At the r²SCAN on r²SCAN+rVV10 geometries level, a surface Hf atom (bonded to 6 O, and to F of the adsorbate; 0.8 Å below the adsorbate-free surface's top heavy atom) beside reacted ClF3 (split into ClF (on O) and 2 × F (on Hf)) on bare m-HfO2(-111) surface (coverage 0.76 per nm²) (remark: other products may be lower) shows a Bader charge of Hf (ground state) of 2.63 e and a Bader charge of Hf (with the core hole, counting its charge) of 2.79 e.